DFT results

We ran ωB97X-D3(BJ) on the gas-phase reaction Si(CH3)2(N(CH3)2)2 + Si(OH)(OSiH3)3 → Si(CH3)2(N(CH3)2)(OSi(OSiH3)3) + HN(CH3)2 (second reactant: a molecular model of a lone silanol; surface modeled: silica) and found that its reaction entropy at 298 K and 1 bar is -52.2 J/(mol K) and its zero-point contribution to the reaction enthalpy is 8.0 kJ/mol.

We ran ωB97X-D3(BJ) on the gas-phase protolysis Ru(C2H5)Cp(CO)2 + HI → RuCpI(CO)2 + C2H6 and found that its reaction entropy at 298 K and 1 bar is 5.4 J/(mol K) and its zero-point contribution to the reaction enthalpy is 11.6 kJ/mol.

When the gas-phase oxidative addition Ir(CH2CHCH2)(CO)3 + NH3 → IrH(CH2CHCH2)(NH2)(CO)3 is calculated with ωB97X-D3(BJ), the reaction entropy at 298 K and 1 bar is -140.7 J/(mol K) and the zero-point contribution to the reaction enthalpy is 1.3 kJ/mol.

When the gas-phase reaction Hf(MeCp)2(CH3)2 + cyclo[NHSiH2NHSiH2] → Hf(cyclo[NSiH2NHSiH2])(MeCp)2(CH3) + CH4 (second reactant: a molecular model of a silazane ring of two Si; surface modeled: silicon nitride) is calculated with ωB97X-D3(BJ) (remark: a structure keeps a stray imaginary mode), the reaction entropy at 298 K and 1 bar is -39.6 J/(mol K) and the zero-point contribution to the reaction enthalpy is 2.6 kJ/mol.

We ran ωB97X-D3(BJ) on gas-phase abstraction from TaCl5 by SiH3 to form TaCl4 and SiH3Cl and found that its reaction entropy at 298 K and 1 bar is 18.3 J/(mol K) and its zero-point contribution to the reaction enthalpy is 8.6 kJ/mol.

When the bimolecular gas-phase exchange SiH2Cl2 + Zn(C2H5)2 → SiH2ClCH2CH3 + Zn(C2H5)Cl is calculated with ωB97X-D3(BJ), the reaction entropy at 298 K and 1 bar is 2.1 J/(mol K) and the zero-point contribution to the reaction enthalpy is 3.0 kJ/mol.

When the bimolecular gas-phase exchange Ni(CH2CHCH2)2 + Al(CH3)3 → Ni(CH2CHCH2)(CH3) + Al(CH2CHCH2)(CH3)2 is calculated with ωB97X-D3(BJ), the reaction entropy at 298 K and 1 bar is 32.7 J/(mol K) and the zero-point contribution to the reaction enthalpy is -1.0 kJ/mol.

We ran ωB97X-D3(BJ) on the gas-phase ligand exchange TaI5 + AlH3 → TaHI4 + AlH2I and found that its reaction entropy at 298 K and 1 bar is 29.8 J/(mol K) and its zero-point contribution to the reaction enthalpy is 6.9 kJ/mol.

When the gas-phase protolysis MoH2Cp2 + CH3OH → MoH2(CH3O)Cp + CpH is calculated with ωB97X-D3(BJ), the reaction entropy at 298 K and 1 bar is 39.2 J/(mol K) and the zero-point contribution to the reaction enthalpy is -7.0 kJ/mol.

When the bimolecular gas-phase exchange SiHCl3 + SiH3N(CH3)2 → SiCl3N(CH3)2 + SiH4 is calculated with ωB97X-D3(BJ), the reaction entropy at 298 K and 1 bar is -22.0 J/(mol K) and the zero-point contribution to the reaction enthalpy is -4.1 kJ/mol.

We ran ωB97X-D3(BJ) on the gas-phase formation of Zr(SiCl3)Cl3 and HCl from ZrCl4 and SiHCl3 by silylation and found that its reaction entropy at 298 K and 1 bar is -2.0 J/(mol K) and its zero-point contribution to the reaction enthalpy is -7.2 kJ/mol.

We ran ωB97X-D3(BJ) on the gas-phase reaction Ru(C2H5)Cp(CO) + C6H5OH → RuH(OC6H5)(C2H5)Cp(CO) (second reactant: a molecular model of a phenolic hydroxyl; surface modeled: an oxidised carbon mask, or a resist) (remark: a species has a lower, rearranged form) and found that its reaction entropy at 298 K and 1 bar is -186.2 J/(mol K) and its zero-point contribution to the reaction enthalpy is 2.1 kJ/mol.

When the gas-phase oxidative addition of Si2H6 to PtCl2(CO) to form Pt(SiH3)2Cl2(CO) is calculated with ωB97X-D3(BJ) (remark: a species has a lower, rearranged form), the reaction entropy at 298 K and 1 bar is -170.6 J/(mol K) and the zero-point contribution to the reaction enthalpy is 10.0 kJ/mol.

We ran ωB97X-D3(BJ) on the gas-phase ligand exchange Ru(acac)2(CO)2 + SiH2Cl2 → Ru(acac)Cl(CO)2 + SiH2ClOC(CH3)(CHC(CH3)(O)) (acac: acetylacetonate) and found that its reaction entropy at 298 K and 1 bar is 38.0 J/(mol K) and its zero-point contribution to the reaction enthalpy is -0.3 kJ/mol.

We ran ωB97X-D3(BJ) on the gas-phase oxidative addition MoHCp(CO)2 + SiH4 → MoH2(SiH3)Cp(CO)2 (remark: the bond is only partly broken in the product) and found that its reaction entropy at 298 K and 1 bar is -154.3 J/(mol K) and its zero-point contribution to the reaction enthalpy is 10.0 kJ/mol.

We ran ωB97X-D3(BJ) on the gas-phase abstraction Cu(iPr-amd) + CH3 → Cu(CH3CH(CH2)NC(CH3)NCH(CH3)CH3) + CH4 (iPr-amd: N,N'-diisopropylacetamidinate) and found that its reaction entropy at 298 K and 1 bar is -19.9 J/(mol K) and its zero-point contribution to the reaction enthalpy is 6.6 kJ/mol.

We ran ωB97X-D3(BJ) on the gas-phase reaction Hf(CH3O)3Cp + Si(OH)2(OSiH3)2 → Hf(OSi(OH)(OSiH3)2)(CH3O)3 + CpH (second reactant: a molecular model of a geminal silanol; surface modeled: silica) and found that its reaction entropy at 298 K and 1 bar is -17.5 J/(mol K) and its zero-point contribution to the reaction enthalpy is -0.8 kJ/mol.

When the gas-phase abstraction WBr5 + CH3 → WBr4 + CH3Br is calculated with ωB97X-D3(BJ), the reaction entropy at 298 K and 1 bar is 1.3 J/(mol K) and the zero-point contribution to the reaction enthalpy is 17.3 kJ/mol.

When the gas-phase reaction CH3C(O)OH + Si(OCH3)(OSiH3)3 → CH3OH + Si(OSiH3)3(OC(O)(CH3)) (second reactant: a molecular model of a methoxy group; surface modeled: silica) is calculated with ωB97X-D3(BJ), the reaction entropy at 298 K and 1 bar is -33.0 J/(mol K) and the zero-point contribution to the reaction enthalpy is 0.0 kJ/mol.

When the protonolysis reaction TaF5(g) + HCOOH(g) → Ta(HCOO)F4(g) + HF(g) is calculated with ωB97X-D3(BJ), the reaction entropy at 298 K and 1 bar is -29.2 J/(mol K) and the zero-point contribution to the reaction enthalpy is -6.1 kJ/mol.

We ran ωB97X-D3(BJ) on the gas-phase reaction Ru(dmpd)2 + Si(OH)4 → Ru(OSi(OH)3)(dmpd) + Hdmpd (second reactant: a molecular model of a silanol, in a model with no Si-H; surface modeled: silica; Hdmpd: 2,4-dimethyl-1,3-pentadiene, dmpd: 2,4-dimethylpentadienyl) (remark: the new group bends back onto the metal, which a surface may not allow) and found that its reaction entropy at 298 K and 1 bar is 59.9 J/(mol K) and its zero-point contribution to the reaction enthalpy is -3.5 kJ/mol.

We ran ωB97X-D3(BJ) on the gas-phase reaction HfCpCl3 + Si(OCH3)(OSiH3)3 → Hf(CH3O)Cl3 + Si(OSiH3)3(cyclo[CHCHCHCHCH]) (second reactant: a molecular model of a methoxy group; surface modeled: silica) and found that its reaction entropy at 298 K and 1 bar is -13.5 J/(mol K) and its zero-point contribution to the reaction enthalpy is -3.9 kJ/mol.

We ran ωB97X-D3(BJ) on the gas-phase oxidative addition of NH3 to Ru(CO)3 to form RuH(NH2)(CO)3 and found that its reaction entropy at 298 K and 1 bar is -158.4 J/(mol K) and its zero-point contribution to the reaction enthalpy is 3.8 kJ/mol.

When the gas-phase ligand exchange Ru(C2H5)Cp(CO)2 + AlCl3 → RuCpCl(CO)2 + Al(C2H5)Cl2 is calculated with ωB97X-D3(BJ), the reaction entropy at 298 K and 1 bar is 23.3 J/(mol K) and the zero-point contribution to the reaction enthalpy is -3.2 kJ/mol.

We ran ωB97X-D3(BJ) on the bimolecular gas-phase exchange Al(CH3)2Cl + AlH(CH3)2 → AlH(CH3)Cl + Al(CH3)3 and found that its reaction entropy at 298 K and 1 bar is -5.6 J/(mol K) and its zero-point contribution to the reaction enthalpy is -0.2 kJ/mol.

When the gas-phase abstraction Ru(cymene)(tmm) + H → Ru(cyclo[C(CH(CH2)(CH3))CHCHC(CH3)CHCH])(tmm) + H2 (cymene: p-cymene, tmm: trimethylenemethane) is calculated with ωB97X-D3(BJ), the reaction entropy at 298 K and 1 bar is 23.7 J/(mol K) and the zero-point contribution to the reaction enthalpy is -13.1 kJ/mol.

We ran ωB97X-D3(BJ) on the gas-phase reaction Si(CH3)2(N(CH3)2)2 + Si(O)(OSiH3)2 → Si(CH3)2(N(CH3)2)(OSi(OSiH3)2(N(CH3)2)) (second reactant: a molecular model of a silanone, which is an Si=O; surface modeled: silica) and found that its reaction entropy at 298 K and 1 bar is -208.1 J/(mol K) and its zero-point contribution to the reaction enthalpy is 10.7 kJ/mol.

We ran ωB97X-D3(BJ) on the protonolysis reaction SiH2Cl2(g) + H2O2(g) → SiHCl2OOH(g) + H2(g) and found that its reaction entropy at 298 K and 1 bar is -36.8 J/(mol K) and its zero-point contribution to the reaction enthalpy is -17.5 kJ/mol.

We ran ωB97X-D3(BJ) on the gas-phase oxidative addition of H2 to Pt(PF3)3 to form PtH2(PF3)3 (remark: the path may end in a higher isomer of the product) and found that its reaction entropy at 298 K and 1 bar is -123.4 J/(mol K) and its zero-point contribution to the reaction enthalpy is 15.9 kJ/mol.

We ran ωB97X-D3(BJ) on the bimolecular gas-phase exchange Ti(CH3)Cl3 + BH3 → TiH(CH3)Cl2 + BH2Cl and found that its reaction entropy at 298 K and 1 bar is 31.6 J/(mol K) and its zero-point contribution to the reaction enthalpy is -2.7 kJ/mol.

We ran ωB97X-D3(BJ) on the gas-phase ligand exchange Zn(CH3)2 + SiH2Cl2 → Zn(CH3)Cl + SiH2ClCH3 and found that its reaction entropy at 298 K and 1 bar is -2.5 J/(mol K) and its zero-point contribution to the reaction enthalpy is 3.4 kJ/mol.

We ran ωB97X-D3(BJ) on the gas-phase reaction HN(CH3)2 + cyclo[NHSiH2NHSiH2] → CH3N(CH3)SiH2NHSiH2NH2 (second reactant: a molecular model of a silazane ring of two Si; surface modeled: silicon nitride) (remark: a structure keeps a stray imaginary mode) and found that its reaction entropy at 298 K and 1 bar is -135.8 J/(mol K) and its zero-point contribution to the reaction enthalpy is 3.0 kJ/mol.